- Rb2CuTaS4 (Fddd): r2SCAN high-frequency dielectric constant ε∞ (r2SCAN) 3.95
- HfRu3C (Pm-3m): r2SCAN line resistivity at 8 nm linewidth and 300 K (square cross-section, r2SCAN) 38.5 μΩ-cm
- CsAlSiS4 (C2): r2SCAN+rVV10 atomic volume 33.0 Å³/atom
- K2NbO3(OH) (Pc): r2SCAN maximum electromechanical coupling coefficient k_t² 44.9 %, largest d33 over all crystal orientations 50.2 pC/N, maximum longitudinal piezoelectric stress coefficient 3.05 C/m², maximum e31,f 2.15 C/m², g33,max 169.0 mV m/N, max. harvester FoM e31,f²/ε 17.8 GPa
- Li3BrF6 (Cm): HSE06 theoretical Eg (direct) 5.33 eV, density 3.02 g cm⁻³, energy relative to competing phases 61 meV per atom
- beta-silver mercuric iodide: r2SCAN+rVV10 electron density-of-states effective mass 0.26 m_0, m*e along the lightest axis 0.27 m_0, maximum directional electron effective mass 0.29 m_0, energy of the next band above the CBM at the same k-point, relative to the CBM 2.24 eV, hole DOS mass 1.77 m_0, minimum eigenvalue of the hole effective-mass tensor 0.90 m_0
- MoB2C (R-3m): time-dependent LDA energy loss at the strongest EEL peak by time-dependent density functional theory 25.8 eV
- Rb2CS3 (Fmm2): r2SCAN+rVV10 formation energy per atom -0.68 eV/atom
- CsAg4Sb2 (Cmmm): r2SCAN atomic volume 28.6 Å³/atom
- FrPb2Ta3O10 (Amm2): HSE06 theoretical Eg (direct) 4.54 eV
- ZrH3 (Pm-3n): r2SCAN atomic volume 7.1 Å³/atom
- Tl2O (dithallium oxide) (P-3m1): r2SCAN density 9.81 g cm⁻³, energy relative to competing phases -92 meV per atom, cohesive energy of the solid 3.00 eV/atom [measured: Tl2O (R-3m): cohesive energy = 2.69 eV per atom (heats of formation); Tl2O (rhombohedral, R-3m): density = 10.36 g/cm³]
- cubic disilver oxide: HSE06 theoretical energy band gap 1.14 eV [measured: band gap = 1.2 eV]
- Cs2RbBiF6 (P21/c): r2SCAN theoretical energy band gap 5.50 eV
- Ba2FeTaO6 (barium iron tantalate) (R-3m): r2SCAN, averaged at 300 K ⟨mh*⟩ 1.83 m_0
- BaAg2Te2 (C2/m): r2SCAN density 6.45 g cm⁻³, energy relative to competing phases 25 meV per atom, cohesive energy of the solid 3.37 eV/atom
- RbCo2As2 (I4/mmm): r2SCAN atomic volume 20.2 Å³/atom
- zircon-type hafnium(IV) silicate: r2SCAN, of the electrons alone, at long wavelengths birefringence δ 0.051, refractive index (RI) 1.925
- γ-CuBr (F-43m): r2SCAN+D4 magnetic moment 0.00 μB/atom
- Li3Ge (R-3m): r2SCAN formation energy per atom -0.30 eV/atom
- SrB2C2 (I4/mcm), start: HSE06: G0W0@HSE06 minimum direct G0W0 band gap (HSE06 starting point) 1.71 eV, excess of the smallest direct quasiparticle bandgap over the fundamental one in one-shot GW from HSE06 0.64 eV
- CdSb (cadmium monoantimonide) (Pbca): r2SCAN+rVV10 electron density-of-states effective mass 0.64 m_0, m*e along the lightest axis 0.15 m_0, maximum directional electron effective mass 0.18 m_0, energy of the next band above the CBM at the same k-point, relative to the CBM 0.55 eV, hole DOS mass 0.44 m_0, minimum eigenvalue of the hole effective-mass tensor 0.13 m_0 [measured: electron mass = 0.15 m_e, hole mass = 0.1 m_e (300 K)]
- MoSe2O7 (C2): r2SCAN+rVV10 formation energy per atom -1.23 eV/atom
- MnCu2P2 (P-4m2): r2SCAN formation energy per atom -0.19 eV/atom